crystal & case & theory & remark & adsorption energy penalty vs. the clean surface (positive = weaker binding) [eV] \\
\hline
HCO on chd-precovered Ru(0001) (1.3 chd/nm²) & 1.59 nm² cell, chd: 1,3-cyclohexadiene & rev-vdW-DF2 & this method missed its lab check on clean surfaces; an adsorbed state may be short-lived; the search may have missed a lower arrangement of the layer; the clean surface's cell may differ in width & -0.02 \\
CH$_3$ adsorbed on the (321) face of molybdenum with an existing adlayer of 1.8 acac/nm² & 1.67 nm² cell, acac: acetylacetonate & rev-vdW-DF2 & this method missed its lab check on clean surfaces; the layer has a lower arrangement that the search missed; the clean surface's cell may differ in width & 0.02 \\